DFT results

## tetragonal Ag1 Sc1 Se2 (P42/m, No. 84)
GGA-PBEsol results
ε(0): 8.5

## Rb2YBiS4 (P2/m)
GGA-PBEsol results
ε(0): 18.9

## orthorhombic Al2 As2 Ga1 P1 (Imm2, No. 44), -2% (100) biaxial strain
GGA-PBEsol results
ε(0): 12.0

## cubic potassium hexafluoroantimonate (Fm-3m, No. 225), ε = +1.5% along [001], all other strain components zero
GGA-PBEsol results
ε(0): 3.3